Crystal & Space group & Case & Functional & Remark & Result \\
\hline
substitutional Y–Te vacancy complex, with Y at the Mo site, in freestanding monolayer 2H-MoTe2 & - & - & hybrid DFT (HSE06) & such values missed their lab check & E(+/0) - E_VBM -0.05 eV; E_CBM - E(+/0) 1.62 eV; (+1/0) transition level referenced to vacuum -5.26 eV; E(0/-) - E_VBM 0.70 eV; E_CBM - E(0/-) 0.87 eV; (0/-1) transition level referenced to vacuum -4.51 eV \\
the reaction SiH2I2* → SiH2I* + I* on Si-terminated tetragonal MoSi2(112) precovered with 5.6 I per nm² & - & 1.24 nm² cell & harmonic transition-state theory on RPBE//rev-vdW-DF2 & the surface itself rearranges; the barrier may be far too high, as the path may not begin at the reactant's lowest pose; the layer rearranges into a higher form than its reference, and a lower one may exist; the search may have missed a lower arrangement of the layer; the reactant is unbound in this method, so this means little & log10 of the forward rate constant in s⁻¹ at 200 °C -13.4; log10 of the forward rate constant in s⁻¹ at 300 °C -9.0; log10 of the forward rate constant in s⁻¹ at 400 °C -5.8 \\
Q³ α-cristobalite SiO2(101) surface (4.9 SiOH nm⁻²) & - & loss peak (mostly the O-H stretch of weakly hydrogen-bonded OH bonded to Si; the lower in wavenumber of 2 such) in the infrared difference spectrum (after less before, reacting groups only, field normal to the surface, 20 cm-1 line width) of the step O-Hf(C5H5)2Cl* + H2O → O-Hf(C5H5)2(OH)* + HCl (earlier: HfCp2Cl2 binds at O-H and loses Cl as HCl), 1.6 nm² surface cell & r2SCAN+rVV10 & such values missed their lab check in r2SCAN+rVV10; the product may have lower forms & harm. freq. 3674 cm-1 \\
Sc2Al & P63/mmc & randomly placed Sc atoms on Al sites, 5.9 per 100 lattice sites, or 18% of the Al sites & DFT-PBEsol & - & typical nearest-neighbour Al–Al separation 4.04 Å; typical nearest-neighbor distance from Al to Sc 2.82 Å; typical nearest-neighbour Sc–Sc separation 3.05 Å \\
O3(ads) → O2(ads) + O(ads) on Rh(211) at an O precoverage of 7.5 nm⁻² & - & supercell area of 1.07 nm² & optB88-vdW//rev-vdW-DF2 & the same calculation in rev-vdW-DF2 missed its lab check on clean surfaces' barriers; a stray imaginary mode, so a lower structure may lie near; an adsorbed state may be short-lived; it may split as it lands; the layer rearranges into a higher form than its reference, and a lower one may exist; no saddle, as the path falls straight to the products & activation energy along the proposed path, from the adsorbed reactant 0.04 eV \\
acid hydrolysis of the Si–N bond in the SiCN cluster model Si(OH)3-N(CH3)SiH3 by aqueous H3O⁺ & - & associative attack at 1 molar etchant, with 3 more water molecules included explicitly & PBE0-D3(BJ)/SMD//B3LYP-D4 & this method missed its lab check & Gibbs free energy of the reactant complex relative to the separated reactants at 25 °C 11.4 kJ mol⁻¹; G(TS1) − G(separated reactants) for Si–O formation at 25 °C 34.7 kJ mol⁻¹; relative Gibbs energy of the intermediate adduct (25 °C, separated reactants taken as zero) 22.3 kJ mol⁻¹; relative Gibbs energy of TS2 (Si-N cleavage and H transfer, 25 °C, separated reactants = 0) 34.5 kJ mol⁻¹; ΔG of the product complex vs. separated reactants (25 °C) -51.4 kJ mol⁻¹ \\
amorphous In-Zn oxide (In:Zn = 1:5) & - & H atom (of a hydroxyl; nearest O at 0.999 and 1.71 Å; its O has Zn at 2.01 Å (which has 4 O), Zn at 2.06 Å (4 O), In at 2.17 Å (5 O)) at an O vacancy holding two H (charge +2; as one H on metal and a hydroxyl; the missing O was bonded to 4 Zn; nearest metals Zn at 1.9 Å, Zn at 2.0 Å, Zn at 2.2 Å, Zn at 2.4 Å and Zn at 2.7 Å) & DFT (r2SCAN) & such values missed their lab check, which had only other elements; a learned potential made the glass & ²H quadrupole coupling constant C_Q 0.196 MHz; EFG tensor asymmetry 0.04 \\
theta-Al2O3 & C2/m & vacancy of O next to interstitial H, charge 0, spin 1/2, on the O site with 3 Al at a mean 1.79 Å, about Cs symmetry, nucleus: O with 3 Al at 1.76 to 1.87 Å, 3.07 Å from the atom with the most spin & PBEsol on HSE06 geometries & this charge is never the stable one & ¹⁷O A_iso -16.0 MHz; ¹⁷O dipolar hyperfine coupling T (A∥ = a_iso + 2T) -2.35 MHz; quadrupolar coupling constant χ of oxygen-17 2.89 MHz; integrated spin magnetization in the atom's Voronoi volume 0.027 electrons \\
monoclinic gallium(III) oxide & - & substitutional Ca impurity at the Ga site complexed with a substitutional Fe impurity at the Ga site, charge -1, spin 5/2, on the Ga site with 6 O at a mean 2.00 Å and the Ga site with 6 O at a mean 2.00 Å, about C1 symmetry, nucleus: Ca with 6 O at 2.16 to 2.31 Å, part of the defect, 3.08 Å from the atom with the most spin & PBEsol on HSE06 geometries & the isotropic part lacks core polarization & A_iso(⁴³Ca) -0.91 MHz; anisotropic ⁴³Ca hyperfine constant b (A∥ = a + 2b) -0.21 MHz \\
clean W(110) & - & C atom (bonded to 3 H and C) of intact adsorbed RuCpEt(CO)2, surface coverage 0.88 nm⁻² & PBEsol ΔSCF on r2SCAN+rVV10 geometries & its lab check passed, but had no case like this & C 1s core-level binding energy (CLBE, Fermi-level reference, aligned to one measured peak) 284.56 eV \\
gaseous SiH2FCl & - & name: chlorofluorosilane & binary-encounter-Bethe (BEB) theory on G0W0 levels//ωB97X-D3(BJ) & not checked against measurements & total electron-impact ionization cross section at 15 eV 0.588 Å²; total electron-impact ionization cross section at 20 eV 2.23 Å²; total electron-impact ionization cross section at 30 eV 4.85 Å²; total electron-impact ionization cross section at 50 eV 7.08 Å²; total electron-impact ionization cross section at 70 eV 7.64 Å²; total electron-impact ionization cross section at 100 eV 7.54 Å² \\
single Ag adatom at a triangular-microfacet step edge (B step) on the (0001) face of Ru & - & - & transition-state theory on RPBE with PBEsol's prefactor & the same calculation in r2SCAN+rVV10 missed its lab check on barriers & jump rate per path over the step edge to the lower terrace at 25 °C 56000 s⁻¹; jump rate per path over the step edge to the lower terrace at 100 °C 1.7e+06 s⁻¹; jump rate per path over the step edge to the lower terrace at 250 °C 7.9e+07 s⁻¹; jump rate per path over the step edge to the lower terrace at 400 °C 6.7e+08 s⁻¹ \\